Simulation summary

We ran LDA on SrCd2As2 (P-3m1) (+0.8% uniaxial strain along [0001]) (remark: without LO-TO splitting) and found that its maximum zone-center phonon frequency (no LO-TO splitting) is 182 cm⁻¹.